Simulation summary

| formula | case | theory | remark | infrared intensity (per cell, field normal to the surface) [km/mol] |
|---|---|---|---|---|
| low-cristobalite SiO₂(101) (single-silanol coverage: 4.9 nm⁻²) | band of the antisymmetric deformation of CH3 bonded to O (6 modes per cell) at the reacting site after the step Hf-O-H* + Ti(OMe)4 → Hf-O-Ti(OMe)3* + MeOH (earlier: HfCl4 binds at O-H and loses Cl as HCl, then H2O replaces the grafted group's Cl with OH, releasing HCl (three times)), 1.6 nm² cell | DFT-PBEsol | not checked against measurements; the product may have lower forms | 13 |